According to DD-RSH-CAM, Fe on Ga's site in GaAl3P4 (space group P-43m) (an ordered alloy) has a dNN(Fe–P) at q = 0 of 2.40 Å, a Fe displacement from the ideal lattice site, charge state 0 of 0.00 Å, a dNN(Fe–P) at q = -1 of 2.44 Å and a Fe displacement from the ideal lattice site, charge state -1 of 0.00 Å.